crystal, space group, case, method, remark, result
Ti3VGeSi7, P2, -, r2SCAN+SOC, -, density of states N(E) averaged over approximately EF ± 0.4 eV 0.320 states/eV per atom
hexagonal SnHf4C2Se, #187, "(11-20) face, d_slab = 6.7 Å", HSE06 hybrid DFT, -, computed band-gap energy 0.0 eV
tetragonal Zn3CoTi4, #123, "(110) face, d_slab = 8.5 Å", HSEsol, doubtful: it includes the strain energy of another functional's geometry, specific surface energy 1.5 J m⁻²
tetragonal Ir3TaSi2, #123, -, rev-vdW-DF2, -, density of states N(E) averaged over approximately EF ± 0.4 eV 0.492 states/eV per atom
melilite-type Y2Be2SiO7, -, "(100) face, d_slab = 7.3 Å", HSE06 hybrid DFT, -, valence band maximum below the vacuum level 6.7 eV
Mo2VCsO8, -, "(10-10)-oriented film, t ≈ 15 Å, outermost Mo atoms replaced with W", r2SCAN meta-GGA, -, largest on-site spin moment 1.506 μB
monoclinic SrGeSe3, #12, "(001) face, d_slab = 9.4 Å", DFT (PBEsol), -, computed lowest direct bandgap 1.595 eV
tetragonal CoMn4Ti5, #123, "point defect Va(Ti)[0] (site 2 of 3), 40-atom simulation cell, with respect to the elemental phases", DFT (PBEsol), -, ΔEf 4.5 eV
tetragonal CuPt4Co3, #123, "(110) face, d_slab = 3.8 Å", HISS, "doubtful: the cells may be in different spin or electronic states, so their differences needn't come from the stated change", density of states N(E) averaged over approximately EF ± 0.2 eV 0.296 states/eV per atom; spin polarisation of the electronic states near the Fermi level -43.21 %; largest on-site spin moment 2.651 μB
trigonal Al3Co, #164, "(11-20) face, d_slab = 8.4 Å", HSE06 hybrid DFT, -, net spin moment 0.3 μB/atom
trigonal Sn2AuCo3, #164, "(10-10) face, d_slab = 11.2 Å", HSE06 hybrid DFT, doubtful: it includes the strain energy of another functional's geometry, specific surface energy 0.3 J m⁻²
orthorhombic CrV5, #65, -, AM05, -, density of states N(E) averaged over approximately EF ± 0.4 eV 1.378 states/eV per atom
tetragonal PdZr2H2, #139, -, r2SCAN+D3(BJ)-ATM, -, mean atomic volume 13 Å^3/atom
In6Ga2P2As5Te, P3m1, far pair, DFT-LDA, -, computed energy gap between occupied and unoccupied states 0.000 eV
Pd2AsTe, -, "(11-20)-oriented film, t ≈ 8 Å, outermost Te atoms replaced with Se", DFT (PBEsol), -, vacuum work function 5.0 eV
Fr2NaFeCl6, Fm-3m, "Ti substituting for Fe, 1 in 4", SCAN0, -, computed energy gap between occupied and unoccupied states 1.455 eV; total magnetization of the cell 14 μB; largest on-site spin moment 4.034 μB